orthorhombic SrIrIn4 [Pmma]
functional: GGA-PBEsol
formation energy: -0.39 eV per atom

monoclinic Na3HClF [C2/m]
functional: HSE
formation energy: -1.59 eV per atom

orthorhombic ordered Ba1.5Sr0.5SnO4 [Amm2]
functional: SevenNet-0 (machine-learned potential)
formation energy: -2.39 eV per atom

Zr2TaFe [P4mm]
functional: HSE
remark: doubtful: it includes the strain energy of another functional's geometry
formation energy: 0.10 eV per atom

monoclinic KNa2H3Cl6 [C2/m]
functional: GGA-PBEsol
formation energy: -1.24 eV per atom

orthorhombic VCr7Fe [Fmm2]
functional: MACE-MPA-0 (machine-learned potential)
formation energy: 0.03 eV per atom

tetragonal HfNbPd [P4/nmm]
functional: r²SCAN+D3(BJ)-ATM+SOC
formation energy: -0.44 eV per atom

tetragonal AlSb (aluminium antimonide) [P42/mnm]
functional: optPBE-vdW
remark: doubtful: it includes the strain energy of another functional's geometry
formation energy: -0.15 eV per atom
experiment: AlSb (zincblende, F-43m): formation enthalpy = -50.2 kJ/mol (300 K)

tetragonal MgHfBi [I4/mmm]
functional: HSE
formation energy: -0.29 eV per atom

LaYS2 [R-3m]
functional: r²SCAN
formation energy: -2.39 eV per atom

Ca2MoAgO6 [C2/m]
functional: GGA-PBEsol
formation energy: -2.12 eV per atom

Ti5Ni3Pd3Al [Imm2]
functional: r²SCAN
formation energy: -0.48 eV per atom

hexagonal YCuP [P-6m2]
functional: r²SCAN
formation energy: -1.16 eV per atom

Be2SnSiSb4 [I-4]
functional: HSE
formation energy: 0.00 eV per atom

MgO2 [Pa-3]
functional: HSE
formation energy: -1.79 eV per atom
experiment: formation enthalpy = -622 kJ/mol (298 K)

tetragonal YCo4Sn6 [I-42m]
functional: HSE
remark: doubtful: it includes the strain energy of another functional's geometry
formation energy: -0.05 eV per atom

triclinic AuCuSn3 [P-1]
functional: r²SCAN
remark: doubtful: it includes the strain energy of another functional's geometry
formation energy: 0.06 eV per atom

Ni3AuZn2 [P4/mmm]
functional: vdW-DF-cx
remark: doubtful: it includes the strain energy of another functional's geometry
formation energy: -0.15 eV per atom

SrMgGe [Pnma]
functional: r²SCAN
formation energy: -0.63 eV per atom

Si2AsNO [P21]
functional: TM
remark: doubtful: it includes the strain energy of another functional's geometry
formation energy: -1.06 eV per atom

orthorhombic ordered Cd0.2Hg0.8Se0.6Te0.4 [Imm2]
functional: GGA-PBEsol
formation energy: -0.23 eV per atom

Mg3NiIn3Ge2 [P-62m]
functional: r²SCAN+rVV10
formation energy: -0.14 eV per atom

monoclinic Zr2NiSi2 [C2/m]
functional: HSE
remark: doubtful: it includes the strain energy of another functional's geometry
formation energy: -1.01 eV per atom

RuNi2Cu2 [R-3m]
functional: GGA-PBEsol
formation energy: 0.08 eV per atom